Computed values

Compound & System & Theory & Remark & Result \\
\hline
amorphous In-Ga-Zn oxide (In:Ga:Zn = 1:4:1) & O atom (neighbours Ga at 1.83 Å (which has 4 O), Ga at 1.90 Å (4 O), Zn at 2.00 Å (4 O); 2.4 Å from the defect) at an O vacancy (charge +2; the missing O was bonded to 2 Ga and 1 Zn; nearest metals Ga at 2.3 Å, Zn at 2.4 Å, Ga at 2.6 Å, Ga at 3.5 Å and Ga at 3.6 Å), 1 eV broadening, energy scale calibrated to ZnO's measured peak & LAK with a full core hole on r²SCAN geometries & such values missed their lab check; a learned potential made the glass & X-ray absorption onset E$_{onset}$ at the O K edge (0.25 Mb criterion) 532.32 eV; spectral centroid E$_c$ of the oxygen K-edge absorption in the range 528 to 548 eV 538.65 eV; O K-edge XAS peak position (1st of 4 peaks) 534.0 eV; energy of the 2nd of 4 peaks in the O K-edge XANES 538.4 eV; O K-edge XANES peak position (peak 3 of 4) 542.1 eV; X-ray absorption peak energy E$_p$ (O K edge, 4th of 4 peaks) 546.5 eV \\
amorphous InGaZnO4 of low density (5.53 g/cm³) & O atom (neighbours Ga at 1.98 Å (which has 5 O), In at 2.08 Å (5 O), In at 2.24 Å (6 O), Zn at 2.30 Å (5 O)), defect-free, quenched sample 7, 1 eV broadening, energy scale calibrated to ZnO's measured peak & r²SCAN with a full core hole & such values missed their lab check; a learned potential made the glass & X-ray absorption onset E$_{onset}$ at the O K edge (0.25 Mb criterion) 531.70 eV; spectral centroid E$_c$ of the oxygen K-edge absorption in the range 528 to 548 eV 538.17 eV; photon energy hν of the single maximum in the O K-edge photoabsorption cross-section 534.5 eV \\
amorphous Ga-Zn-O with Ga:Zn = 2:1 & O atom (neighbours Ga at 1.80 Å (which has 4 O), Ga at 1.85 Å (4 O), Zn at 2.00 Å (4 O); 3.36 Å from the defect) at an O vacancy (charge +2; the missing O was bonded to 2 Ga and 1 Zn; nearest metals Zn at 2.6 Å, Ga at 2.9 Å, Ga at 3.0 Å, Ga at 3.1 Å and Ga at 3.2 Å), 1 eV broadening, energy scale calibrated to ZnO's measured peak & r²SCAN with a full core hole & such values missed their lab check; a learned potential made the glass & X-ray absorption onset E$_{onset}$ at the O K edge (0.25 Mb criterion) 532.62 eV; spectral centroid E$_c$ of the oxygen K-edge absorption in the range 528 to 548 eV 538.91 eV; O K-edge XAS peak position (1st of 2 peaks) 535.6 eV; energy of the 2nd of 2 peaks in the O K-edge XANES 539.3 eV \\
amorphous In-Ga-O with In:Ga = 1:5 & O atom (of a hydroxyl; neighbours Ga at 2.10 Å (which has 6 O), In at 2.13 Å (6 O), In at 2.33 Å (5 O); H at 0.980 Å; 0.98 Å from the defect) at interstitial H (charge +1; as a hydroxyl; nearest metals Ga at 2.3 Å, In at 2.4 Å, Ga at 2.5 Å, In at 2.7 Å and Ga at 2.8 Å), 1 eV broadening, energy scale calibrated to ZnO's measured peak & LAK with a full core hole on r²SCAN geometries & such values missed their lab check; a learned potential made the glass & X-ray absorption onset E$_{onset}$ at the O K edge (0.25 Mb criterion) 533.52 eV; spectral centroid E$_c$ of the oxygen K-edge absorption in the range 528 to 548 eV 539.57 eV; O K-edge XAS peak position (1st of 3 peaks) 535.1 eV; energy of the 2nd of 3 peaks in the O K-edge XANES 537.6 eV; O K-edge XANES peak position (peak 3 of 3) 540.2 eV \\